At the rev-vdW-DF2 level, the band of the bend of OH bonded to Ga and In (the highest in wavenumber of 4 such; one mode per cell) at the reacting site before the step O-H* + MoO2Cl2 → O-MoO2Cl* + HCl on a-InGaZnO<sub>4</sub> with 6.9 surface OH sites per nm² (simulation cell of 1.2 nm²) (remark: such values missed their lab check in r2SCAN+rVV10; one small patch, and a learned potential made the glass) shows a wave number (harmonic) of 1042 cm-1.
At the LAK on r2SCAN geometries level, a Zn atom (bonded to 4 O; 2.22 Å from the defect) at an O vacancy (charge +2; the missing O was bonded to 2 In and 2 Zn; nearest metals In at 2.2 Å, Zn at 2.2 Å, In at 2.4 Å, Zn at 2.5 Å and Zn at 3.2 Å) in amorphous indium zinc oxide with an atomic In:Zn ratio of 1:5 (remark: such values missed their lab check; a learned potential made the glass; the structure isn't a minimum in HSE06) shows a ⁶⁷Zn quadrupole coupling C_Q (eQV_zz/h) of 32.9 MHz.
According to HSE06+D3(BJ)//r2SCAN+rVV10, a single In adatom on monolayer 1T-ZrS2 (remark: the same calculation in r2SCAN+rVV10 missed its lab check on metal adatoms; D3's coefficients switch near this geometry; the program warned about an electronic state; may depend on the cell and k-mesh) has an atomic adsorption energy with respect to the isolated atom (negative means binding) of -2.492 eV.
According to PW6B95-D3(BJ)//ωB97X-D3(BJ), the reactant complex of the gas-phase protolysis Ru(OH)F4 + H2O → Ru(OH)2F3 + HF (quartet) (remark: not checked against measurements) has a H<sub>rel</sub> (298 K, separated reactants as zero) of -111.2 kJ/mol.
According to harmonic transition-state theory on rev-vdW-DF2, the reaction Ti(CH3)(NH3)Cp2* → Ti(NH3)Cp2* + CH3* on N/Ti-terminated TiN(100) (remark: this method missed its lab check on barriers; only an estimate, as no saddle converged) has a log₁₀ of the forward rate constant k<sub>f</sub> (s⁻¹) at 200 °C of 7.3, a log₁₀ of the forward rate constant k<sub>f</sub> (s⁻¹) at 300 °C of 8.4, a log₁₀ of the forward rate constant k<sub>f</sub> (s⁻¹) at 400 °C of 9.1 and a log10 k<sub>b</sub> (s⁻¹ per site, unit coverages) at 300 °C of 6.5.
At the HSE06-D3//r2SCAN+rVV10 level, EtOH on the clean GaP(110) surface (coverage 0.80 × 10¹⁴ cm⁻², molecular state) (remark: the same calculation in r2SCAN+rVV10 missed its lab check) shows an adsorption energy, negative when adsorption is favourable of -1.18 eV.
At the harmonic transition-state theory on optB88-vdW//rev-vdW-DF2 level, the loss of one H atom from adsorbed Mo(CH<sub>2</sub>CHCHCH<sub>2</sub>)<sub>3</sub> to the Mo(110) surface, leaving Mo(CH<sub>2</sub>CHCHCH<sub>2</sub>)<sub>2</sub>(CH<sub>2</sub>CHCCH<sub>2</sub>)* and H*, at a CO precoverage of 9.1 per nm² (A = 1.75 nm²) (remark: the same calculation in rev-vdW-DF2 missed its lab check on clean surfaces' barriers; the program warned about an electronic state; includes a transfer of charge that depends on the cell, and is probably overstated; may be too fast, as any rise to the separated fragments isn't counted) shows a log₁₀ of the forward rate constant k<sub>f</sub> (s⁻¹) at 200 °C of -1.7, a log₁₀ of the forward rate constant k<sub>f</sub> (s⁻¹) at 300 °C of 0.5 and a log₁₀ of the forward rate constant k<sub>f</sub> (s⁻¹) at 400 °C of 2.1.
According to LAK on r2SCAN geometries, an O atom (bonded to 2 Ga and 1 Zn; 2.31 Å from the defect) at interstitial H (charge -1; as a hydroxyl; nearest metals Ga at 2.3 Å, Ga at 2.3 Å, Zn at 3.0 Å, Ga at 3.0 Å and Ga at 3.1 Å) in amorphous gallium zinc oxide with an atomic Ga:Zn ratio of 5:1 (remark: such values missed their lab check; a learned potential made the glass; the structure isn't a minimum in HSE06; metals trap two of the electrons) has a NQCC C_Q for ¹⁷O of 5.15 MHz.
At the rev-vdW-DF2 level, the reaction Al(C<sub>2</sub>H<sub>5</sub>)<sub>3</sub>* → Al(C<sub>2</sub>H<sub>5</sub>)<sub>2</sub>* + C<sub>2</sub>H<sub>5</sub>* on the Al/Co termination of CoAl(110) precovered by Cl at 4.4 per nm² (A = 0.91 nm²) (remark: this method missed its lab check on clean surfaces' barriers; the layer rearranges into a higher form than its reference, and a lower one may exist; an adsorbed state may be short-lived; it may split as it lands; the saddle has no imaginary mode on a rigid slab) shows an activation energy (E<sub>a</sub>) relative to the adsorbed reactant state of 0.21 eV.
According to r2SCAN-D4//ωB97X-D3(BJ), the ligand redistribution SiF<sub>4</sub>(g) + TiCl<sub>4</sub>(g) → SiClF<sub>3</sub>(g) + TiCl<sub>3</sub>F(g) (remark: not checked against measurements) has a reaction enthalpy ΔH<sub>r</sub> (298 K) of 29.6 kJ/mol.
According to LAK on r2SCAN geometries, an In atom (bonded to 5 O at 2.09 to 2.39 Å) in amorphous indium zinc oxide with an atomic In:Zn ratio of 5:1 (defect-free, melt-quenched sample 3) (remark: such values missed their lab check, which had only other elements; a learned potential made the glass) has a ¹¹⁵In C_Q of -97 MHz.
At the HSE06 hybrid DFT level, a Sc–Ti defect pair (Sc<sub>Al</sub>–Ti<sub>Al</sub>) in aluminum nitride (AlN) (charge 0, spin 1/2, about Cs symmetry, nucleus: Al with 4 N at 1.85 to 1.90 Å, 3.19 Å from the atom with the most spin, mean of 2 alike) (remark: the isotropic part lacks core polarization) shows a smallest-magnitude principal value of the ²⁷Al hyperfine tensor of 2.03 MHz, an intermediate-magnitude principal value of the ²⁷Al hyperfine tensor of 2.97 MHz and a largest-magnitude principal component of A(²⁷Al) of 4.50 MHz.
According to ωB97X-D3(BJ), the product complex of the gas-phase ligand exchange Mo((CH3)3CN)2Cl2 + Al(CH3)3 → Mo((CH3)3CN)2(CH3)Cl + Al(CH3)2Cl (singlet state) has a r_Mo–Cl (bond cleaved in the reaction) of 2.61 angstrom, a Mayer bond order of the Mo–Cl bond broken in the reaction of 0.54, a r_Al–C (bond cleaved in the reaction) of 3.81 angstrom, a Mayer bond order of the Al–C bond broken in the reaction of 0.00, a r(Mo–C) for the bond made in the reaction of 2.13 angstrom and a Mo-C MBO (bond formed on reaction) of 1.16.
According to harmonic transition-state theory on optB88-vdW//rev-vdW-DF2, cleavage of Si<sub>2</sub>Cl<sub>6</sub>* to 2 SiCl<sub>3</sub>* on Si-terminated CoSi<sub>2</sub>(111) at 3.6 CO nm⁻² precoverage (A = 1.12 nm²) (remark: the same calculation in rev-vdW-DF2 missed its lab check on clean surfaces' barriers; only an estimate, as no saddle converged; may be too fast, as any rise to the separated fragments isn't counted) has a log₁₀ of the forward rate constant k<sub>f</sub> (s⁻¹) at 200 °C of 2.1, a log₁₀ of the forward rate constant k<sub>f</sub> (s⁻¹) at 300 °C of 3.9, a log₁₀ of the forward rate constant k<sub>f</sub> (s⁻¹) at 400 °C of 5.2 and a log₁₀ of the reaction probability per gas-surface collision at 300 °C, without blocking by the layer of -6.2.
According to ωB97M-V/SMD//B3LYP-D4, the first transition state in the aqueous cleavage of the Si-H bond of Si(SiH3)2(OH)-H (a cluster model of silicon) by HF2⁻ with NH4⁺ (3 further explicit waters, etchant at 1 mol/L, its parts already together, associative path; at this point: Si-F forms and 2 H transfers) has a Wiberg bond index of the Si–H bond to the leaving group of 0.86, an IAO atomic charge at the Si centre of 0.71 e, a charge of the departing H atom in the intrinsic atomic orbital basis of -0.22 e and a Wiberg index for the partially formed Si-F bond of 0.15.
At the PBEsol on HSE06 geometries level, an O–S defect pair (O<sub>P</sub>–S<sub>P</sub>) in indium phosphide (InP) (charge +1, spin 1/2, about Cs symmetry, nucleus: In with 1 O at 2.31 Å, 2 P at 2.58 Å and 1 S at 2.72 Å, with the most spin) (remark: this charge is never the stable one; the isotropic part lacks core polarization) shows a ¹¹⁵In isotropic hyperfine constant of 1715 MHz and a ¹¹⁵In dipolar hyperfine coupling T (A∥ = A<sub>iso</sub> + 2T) of 23.8 MHz.
According to r2SCAN meta-GGA, polar orthorhombic (Pca21) HfO2 with Pr on 6.25% of the cation sites and compensating vacancies on 1.56% of the O sites (stress-free, one quasi-random Hf30Pr2O63 cell, uniform polarization reversal with the polar and spacer layers swapping roles) (remark: not checked against measurements) has an E<sub>reversed</sub> − E<sub>initial</sub> (dopants fixed in place) of 24.4 meV per formula unit and a ferroelectric polarization P<sub>s</sub> along c, half of the total reversal 2P_s of 45.5 μC/cm2.
According to r2SCAN meta-GGA, a Be–H defect pair (Be<sub>B</sub>–H<sub>i</sub>) in h-boron nitride (at the measured lattice, charge 0, Cs symmetry, local vibrational mode: the only one, mainly a stretch of N-H) has a fraction of the mode's kinetic energy localized on the defect's H atom of 0.94, a mode kinetic energy fraction on N at 1.03 Å from the defect's H of 0.06 and an angle between the c axis and the displacement of the defect H atom of 25 °.
At the DD-RSH-CAM level, K substituting for Pb (K<sub>Pb</sub>) in tetragonal perovskite lead titanate shows a shortest K–O separation, defect charge +1 of 2.71 angstrom, a magnitude of the K displacement from its lattice site for defect charge +1 of 0.39 angstrom, a shortest K–O separation, defect charge -1 of 2.74 angstrom and a magnitude of the K displacement from its lattice site for defect charge -1 of 0.29 angstrom.
At the PW6B95-D3(BJ)//ωB97X-D3(BJ) level, the ligand redistribution Hf(CH<sub>3</sub>)<sub>2</sub>I<sub>2</sub>(g) + Al(CH<sub>3</sub>)<sub>3</sub>(g) → Hf(CH<sub>3</sub>)<sub>3</sub>I(g) + Al(CH<sub>3</sub>)<sub>2</sub>I(g) (remark: not checked against measurements) shows a reaction enthalpy ΔH<sub>r</sub> (298 K) of 32.3 kJ/mol.
According to PBEsol at r2SCAN's lattice, a vacancy–H defect pair (v<sub>Sb</sub>–H<sub>i</sub>) in gallium antimonide (GaSb) (charge 0, Cs symmetry, local vibrational mode: the 3rd highest of 3, a bend or wag of H across its bond to Ga) has a harmonic vibrational frequency (64-site supercell, single k-point) of 414 cm-1.
At the B2GP-PLYP-D3(BJ)//ωB97X-D3(BJ) level, gaseous Ti(OMe)4(AsH3) (name: (arsine)tetramethoxotitanium) (remark: not checked against measurements) shows a first vertical ionization energy of 9.59 eV, an adiabatic ionization energy (AIE) with the cation as a loose complex of fragments of 7.08 eV, an adiabatic electron affinity EA_ad (anion fragments into a weakly bound complex) of 0.27 eV and a VDE (anion optimizes to a loose complex of fragments) of 1.12 eV.
According to HSE06-D3(BJ)//r2SCAN+rVV10 with a CCSD(T) cluster correction, the etch step (*Si)2(*SiH)Si(NH2) + HBr(g) → (*Si)2(*SiH)SiBr + NH3(g) (HBr replacing NH2) on Si(100)-(2×1) surface with one NH<sub>2</sub> and one H per dimer (all NH<sub>2</sub> on the same side of the dimer row) (in-plane cell area of 1.18 nm²) (remark: not checked against measurements) has an E(separated products) − E(separated reactants) of -0.81 eV, a reaction energy before product desorption (relative to isolated reactants) of -1.03 eV and a desorption energy E<sub>des</sub> of the volatile product of 0.22 eV.
At the ωB97M-V//ωB97X-D3(BJ) level, the gas-phase oxidative addition Ir(MeCp) + GeH4 → IrH(GeH3)(MeCp) (remark: this method missed its lab check on transition metals' reaction enthalpies; strong spin-orbit coupling is left out) shows a reaction enthalpy ΔH<sub>r</sub> (298 K) of -304.0 kJ/mol, a ΔG<sub>rxn</sub> (100 °C, 1 bar) of -245.5 kJ/mol, a ΔG<sub>rxn</sub> (200 °C, 1 bar) of -229.3 kJ/mol, a ΔG<sub>rxn</sub> (300 °C, 1 bar) of -213.2 kJ/mol and a ΔG<sub>rxn</sub> (400 °C, 1 bar) of -197.3 kJ/mol.